DFT results

Calculations on an O atom (bonded to 3 In and 1 Ga; 2.74 Å from the defect) at interstitial H (charge -1; as a hydroxyl; nearest metals Ga at 2.3 Å, Ga at 2.4 Å, In at 2.8 Å, In at 3.0 Å and In at 3.1 Å) in amorphous In-Ga oxide (In:Ga = 3:1) with HSE06 on r2SCAN geometries (remark: such values missed their lab check; a learned potential made the glass; it may ionize in a larger cell; metals trap two of the electrons, and in HSE06 such forms are almost never as stable as charge +1) yield a ¹⁷O quadrupolar coupling constant C_Q of 3.59 MHz.
Calculations on S replacing C complexed with a native C interstitial (S_C–C_i) in 4H-silicon carbide in P63mc (4H polytype, charge +1, spin 1/2, on the hexagonal site of C, about C1 symmetry, nucleus: Si with 4 C at 1.86 to 1.89 Å, 2.25 Å from the atom with the most spin) with PBEsol on HSE06 geometries (remark: the isotropic part lacks core polarization) yield an isotropic hyperfine interaction with the ²⁹Si nucleus of -32.4 MHz and a b(²⁹Si) (A∥ = a + 2b) of -1.69 MHz.